First-principles data

crystal; symmetry; case; functional; net unpaired spin on all gallium atoms combined [electrons]; net unpaired spin on all indium atoms combined [electrons]; net unpaired spin on all oxygen atoms combined [electrons]; net unpaired spin on all tungsten atoms combined [electrons]; net unpaired spin on all zinc atoms combined [electrons]
IGZO; P2/m; W(In)–V(In) complex, Ga and Zn arranged in rows, +1 charge state, total spin 1/2, on two In sites, one bonded to 6 O at 2.19 Å on average, the other to 6 O at 2.19 Å on average, near-C1 symmetry; r2SCAN on HSE06 geometries; 0.00; -0.01; 0.99; 0.00; 0.03